Ba2CdWO6 [I4/m], at 4 GPa / SevenNet-l3i5 (machine-learned potential) / average volume per atom: 15 Å³/atom
monoclinic Hg4STe2Se [#8] / PET-OMat-S+D3(BJ) (machine-learned potential) / average volume per atom: 31 Å³/atom
Si7C [P-4m2], +1% biaxial strain in the (001) plane / optB88-vdW / average volume per atom: 18 Å³/atom
orthorhombic W2IrCo [#47] / TM / average volume per atom: 14 Å³/atom